Computed values

C (space group Fd-3m), Si on C's site next to interstitial C, charge +1, spin 1/2, about Cs symmetry, nucleus: C with 4 C at 1.36 to 1.54 Å, 2.31 Å from the atom with the most spin by HSE -> principal ¹³C hyperfine value (smallest in size) 31.2 MHz, principal ¹³C hyperfine value (middle in size) 31.7 MHz, principal ¹³C hyperfine value (largest in size) 41.5 MHz, core-polarization part of the isotropic ¹³C hyperfine coupling -2.28 MHz
Al (space group Fm-3m), randomly placed Ru atoms on Al sites, 12.0 per 100 lattice sites, atoms at rest, averaged over directions by LDA + Kubo-Greenwood on PBEsol geometries -> residual resistivity 69.0 μΩ cm, residual resistivity per defect concentration 5.7 μΩ cm per % of sites
Sb2Te3, recoiling Sb atom, tetradymite structure, bonded to 6 Te, 140-atom cell at 0 K, at r2SCAN+rVV10's lattice, kicked along [-1 0.39 0.61 0.14], 19° from pointing at a bonded neighbour, on a line that passes 1.0 Å from the Te atom 2.8 Å ahead by r2SCAN molecular dynamics (remark: not checked against measurements) -> energy stored in the relaxed damage (after a recoil of 20.6 eV) 1.00 eV, energy stored in the relaxed damage (after a recoil of 27.1 eV) 3.90 eV, energy stored in the relaxed damage (after a recoil of 29.7 eV) 3.33 eV
reaction Rh(CH2CHCHCH2)(Cp)* → Rh(CH2CHCHCH2)* + (Cp)* on Rh(211) precovered with 1.7 (Cp) per nm², in-plane cell area 1.78 nm² by harmonic transition-state theory on rev-vdW-DF2 (remark: this method missed its lab check on clean surfaces' barriers; the layer rearranges into a higher form than its reference, and a lower one may exist; the search may have missed a lower arrangement of the layer; may be too fast, as any rise to the separated fragments isn't counted) -> log10 of the forward rate constant in s⁻¹ (200 °C) 11.0, log10 of the forward rate constant in s⁻¹ (300 °C) 11.4, log10 of the forward rate constant in s⁻¹ (400 °C) 11.7, log10 of the reaction probability per collision from the gas (300 °C, if the layer doesn't block it) 0.0
indium monophosphide (InP), beryllium–oxygen complex (Be$_{In}$–O$_{P}$), q = 0 by r²SCAN (remark: such values missed their lab check, which had only other elements; one k-point can split like atoms by about 0.3 eV) -> initial-state P 2p binding-energy shift from the perfect crystal (mean over 3 atoms 3.0 Å from the defect's centre) -0.15 eV, initial-state In 3d binding-energy shift from the perfect crystal (mean over 3 atoms 3.1 Å from the defect's centre) 0.37 eV, initial-state P 2p binding-energy shift from the perfect crystal (mean over 2 atoms 4.2 Å from the defect's centre) 0.05 eV, initial-state In 3d binding-energy shift from the perfect crystal (mean over 3 atoms 5.2 Å from the defect's centre) -0.03 eV, initial-state P 2p binding-energy shift from the perfect crystal (mean over 3 atoms 5.3 Å from the defect's centre) -0.02 eV, initial-state P 2p binding-energy shift from the perfect crystal (mean over 2 atoms 6.0 Å from the defect's centre) -0.08 eV
oxidative addition Ru(PF$_3$)$_4$(g) + H$_2$(g) → RuH$_2$(PF$_3$)$_4$(g) by ωB97X-D3(BJ) -> Hirshfeld charge on the Ru in the first reactant -0.05 e, H-H distance (reacting bond in the second reactant) 0.76 Å, H-H Mayer bond order (reacting bond in the second reactant) 1.00
substitutional Ge on the W site in amorphous WN, avg. over sites by RPBE on r2SCAN geometries (remark: not checked against measurements; a learned potential made the glass; some hops don't start from their lowest state; only 1 site gave a value; sites were chosen for an easy hop of the host's atom) -> binding energy to a neighbouring W vacancy (positive if they attract) -0.38 eV
the aqueous cleavage of the Zr-O bond of ZrF3-OSi(OH)3 (a cluster model of a silicate of Zr) by HF with H3O⁺, 3 further explicit waters, etchant at 1 mol/L, its parts already together, a path on which the metal first binds the new group by r2SCAN-D4/SMD//B3LYP-D4 (remark: this method missed its lab check; in ωB97M-V/SMD it lies below a neighboring minimum, so is no barrier from that side; includes the metal's uptake of water; the metal may hold too few waters; forms with a further bridge, which can be much lower, were left out) -> Gibbs energy of the second transition state relative to the separated reactants (H transfer, 25 °C) -24.8 kJ/mol